{"formula": "(0001)-oriented Rh9TaPu2 surface", "sg": "#164", "case": "t_film = 13.6 Å", "xc": "DFT (LDA)", "work function [eV]": 4.3}
{"formula": "(101)-oriented Sn4CuTi surface", "sg": "#124", "case": "t_film = 4.2 Å", "xc": "hybrid DFT (HSE06)", "work function [eV]": 4.1}
{"formula": "(001)-oriented WNbB surface", "sg": "#63", "case": "t_film = 4.7 Å", "xc": "hybrid DFT (HSE06)", "work function [eV]": 3.8}
{"formula": "(11-20)-oriented Mo2V3 surface", "sg": "#166", "case": "t_film = 4.2 Å", "xc": "DFT (LDA)", "work function [eV]": 4.4}
{"formula": "(001)-oriented CoHfGe surface", "sg": "#62", "case": "t_film = 7.1 Å", "xc": "vdW-DF-C09", "work function [eV]": 3.6}
{"formula": "(100)-oriented Sc5Sb4S surface", "sg": "#139", "case": "t_film = 8.1 Å", "xc": "hybrid DFT (HSE06)", "work function [eV]": 3.9}
{"formula": "(11-20)-oriented SnPbSe2 surface", "sg": "#166", "case": "t_film = 6.4 Å", "xc": "DFT (r2SCAN)", "work function [eV]": 4.1}
{"formula": "Cr2Al", "sg": "P-3m1", "case": "(10-10) surface, 10.5 Å film", "xc": "DFT (PBEsol)", "work function [eV]": 4.0}
{"formula": "Ti2NbSi6", "sg": "C222", "case": "(001) surface, 6.6 Å film", "xc": "r²SCAN+D3(BJ)", "work function [eV]": 3.8}
{"formula": "(001)-oriented Ga6Ni5 surface", "sg": "#71", "case": "t_film = 5.9 Å", "xc": "GAM", "work function [eV]": 4.5}
{"formula": "(100)-oriented Cu4Mg2Ca surface", "sg": "#139", "case": "t_film = 13.1 Å", "xc": "hybrid DFT (HSE06)", "work function [eV]": 3.8}
{"formula": "(111)-oriented Ni surface", "case": "t_film = 10.0 Å", "xc": "DFT (r2SCAN)", "work function [eV]": 4.9, "lab value": "work function 5.35 eV (fcc, single crystal, (111) face, photoemission)"}
{"formula": "(11-20)-oriented MnAgSe2 surface", "sg": "#164", "case": "t_film = 5.6 Å", "xc": "DFT (r2SCAN)", "work function [eV]": 5.5}
{"formula": "(100)-oriented Zn2AuBaSi surface", "sg": "#107", "case": "t_film = 6.6 Å", "xc": "DFT (r2SCAN)", "work function [eV]": 3.5}
{"formula": "(100)-oriented Ni2Pt3Co surface", "sg": "#12", "case": "t_film = 12.9 Å", "xc": "hybrid DFT (HSE06)", "work function [eV]": 4.8}
{"formula": "(110)-oriented Pd4RhTi5 surface", "sg": "#123", "case": "t_film = 8.0 Å", "xc": "hybrid DFT (HSE06)", "work function [eV]": 4.1}
{"formula": "Ga5NiIr6", "case": "(001) thin film, thickness ≈ 13 Å, indexed as {110} in the underlying cubic cell", "xc": "DFT (r2SCAN)", "remark": "doubtful", "work function [eV]": 5.1}
{"formula": "(001)-oriented MnScGe surface", "sg": "#129", "case": "t_film = 13.4 Å", "xc": "vdW-DF2", "work function [eV]": 2.7}
{"formula": "(110)-oriented RuCs2Cl6 surface", "sg": "#225", "case": "t_film = 14.3 Å", "xc": "AM05", "work function [eV]": 5.4}
{"formula": "FeNiSe4", "sg": "P21/c", "case": "(010) surface, 11.6 Å film", "xc": "BEEF-vdW", "work function [eV]": 5.0}
{"formula": "Ag7Pt3", "case": "(110) thin film, approximately 9 Å thick, {111} in cubic notation, with copper replacing the outermost silver", "xc": "DFT (r2SCAN)", "work function [eV]": 5.0}
{"formula": "(001)-oriented NiPt2 surface", "sg": "#141", "case": "t_film = 11.4 Å", "xc": "DFT (PBEsol)", "work function [eV]": 5.5}
{"formula": "(10-10)-oriented MoTiSi surface", "sg": "#189", "case": "t_film = 11.9 Å", "xc": "HSE12s", "work function [eV]": 4.3}
{"formula": "(101)-oriented Zn4Pt5Fe surface", "sg": "#123", "case": "t_film = 11.1 Å", "xc": "DFT (r2SCAN)", "work function [eV]": 4.4}